DFT results

| crystal | space group | case | theory | result |
|---|---|---|---|---|
| cesium zinc tin silicide (Cs₄Zn₂SnSi) | Amm2 | - | DFT (LDA) | volume 37.1 Å³/atom |
| potassium sodium gold oxide (K₂NaAuO) | P4/mmm | - | SevenNet-l3i5+D3(BJ) (machine-learned potential) | bulk modulus 26 GPa |
| Cd2SeTe | P-4m2 | -0.75% uniaxial strain along [001] | Stillinger-Weber (force field) | energy relative to the unstrained cell 0.261 meV/atom; uniaxial stress, positive in tension -0.374 GPa |
| Tl2SnZn2Te4 | C2/m | - | HISS | theoretical band gap 0.97 eV |
| BeZn₄S₄Se | Imm2 | - | DFT (r2SCAN) | theoretical band gap 2.74 eV |
| Sn₆SiO₈ | F-43m | at p = 7.5 GPa | hybrid DFT (HSE06) | theoretical smallest direct gap 1.833 eV |
| Ga4Al2N4SbP | Cm | - | optB86b-vdW | density of states within about 0.4 eV of the Fermi level 0.096 states/eV per atom |
| Li₂MgIr₃Ni₃Ga₃ | Imm2 | - | PET-OMat-S (machine-learned potential) | bulk modulus 152 GPa |
| yttrium silver tin sulfide (YAgSn₂S₄) | P2/m | uniaxially strained by +1% along [001] | DFT (LDA) | volume 21.7 Å³/atom |
| Ti-Rh compound TiRh₇ | Fm-3m | (001) biaxial strain, ε = +1% | DFT (r2SCAN) | density of states within about 0.2 eV of the Fermi level 0.858 states/eV per atom; energy relative to the unstrained cell 3.616 meV/atom; mean in-plane stress, positive in tension 4.090 GPa |
| cesium lead zinc telluride (Cs₂PbZn₂Te₄) | C2/m | - | M11 | theoretical band gap 5.93 eV |
| V-Cr compound V₅Cr | P4/mmm | - | PBEsol+SOC | density of states within about 0.2 eV of the Fermi level 1.532 states/eV per atom |
| Co3Ni | Pm-3m | at 4.5 GPa | DFT (LDA) | volume 9.9 Å³/atom |
| Sc4BiSb3Te4 | I4mm | - | DFT (PBEsol) | volume 26.2 Å³/atom |
| BaAuAl6 | P4/mmm | - | rSCAN | volume 21.2 Å³/atom |
| cesium zinc indium bromide (CsZnInBr₆) | P312 | - | DFT (PBEsol) | theoretical band gap 2.76 eV |